First-principles data

Task: estimate the PBEsol result for potassium antimonide (No. 194).
Answer: a 6.021 Å, cell length c 10.69 Å, mass per unit volume 2.367 g/cm^3, mean NN distance 3.510 Å, minimum first-shell distance around Sb 3.476 Å and longest Sb–X distance (X = first-shell neighbor) 3.914 Å
When it is measured, a = 6.037 Å (Na3As type) and the density is 2.35 g/cm³ (hexagonal, calculated density).

Task: estimate the PBE result for Ag6InSn intermetallic (No. 123).
Answer: a 4.290 Å, cell length c 8.357 Å, mass per unit volume 9.508 g/cm^3, mean NN distance 2.990 Å, minimum first-shell distance around In 2.985 Å and longest In–X distance (X = first-shell neighbor) 3.034 Å

Task: estimate the PBE+D3(BJ) result for Bi2Te (bismuth telluride) (No. 129) (under 0.5 GPa pressure).
Answer: a 3.893 Å, cell length c 11.74 Å, mass per unit volume 10.18 g/cm^3, mean NN distance 3.225 Å, minimum first-shell distance around Te 3.186 Å and longest Te–X distance (X = first-shell neighbor) 3.186 Å

Task: estimate the PBEsol result for ordered TiW0.5Mo0.5Al6 (No. 139) (under 9 GPa pressure).
Answer: a 5.254 Å, cell length c 16.46 Å, mass per unit volume 5.112 g/cm^3, mean NN distance 2.627 Å, minimum first-shell distance around Al 2.627 Å and longest Al–X distance (X = first-shell neighbor) 2.785 Å

Q: What does PBE give for Sr2RuSnO6 (P4/mmm)?
A: The a is 4.013 Å, the cell length c is 8.182 Å, the mass per unit volume is 6.189 g/cm^3 and the mean NN distance is 2.169 Å.

Task: estimate the PBEsol result for Hf2VCo intermetallic (No. 123).
Answer: a 3.139 Å, cell length c 6.468 Å, mass per unit volume 12.16 g/cm^3 and mean NN distance 2.725 Å

Task: estimate the PBE+D3(BJ) result for AlBN2 (No. 38) (under 6 GPa pressure).
Answer: a 5.623 Å, b lattice parameter 2.752 Å, cell length c 14.93 Å, mass per unit volume 2.839 g/cm^3, mean NN distance 1.551 Å and minimum first-shell distance around B 1.373 Å

Q: What does PBEsol give for RuFe2Pd intermetallic (No. 123) (remark: doubtful)?
A: The a is 3.010 Å, the cell length c is 5.713 Å, the mass per unit volume is 10.24 g/cm^3, the mean NN distance is 2.550 Å, the minimum first-shell distance around Pd is 2.590 Å and the longest Pd–X distance (X = first-shell neighbor) is 3.010 Å.